formula & symmetry & functional & superconducting temperature by anisotropic Eliashberg theory [K] \\
\hline
hexagonal LaAgSi & P$\bar{6}$m2, #187 & anisotropic Eliashberg theory in PBEsol & 1.2 \\
cubic LiSc$_{2}$Al & Fm$\bar{3}$m, #225 & anisotropic Eliashberg theory in PBEsol & 0.0 \\
ThAu2 & P6/mmm & anisotropic Eliashberg theory in PBEsol & 0.0 \\
tetragonal LiCu$_{3}$Be$_{2}$ & P4/mmm, #123 & anisotropic Eliashberg theory in PBEsol & 0.0 \\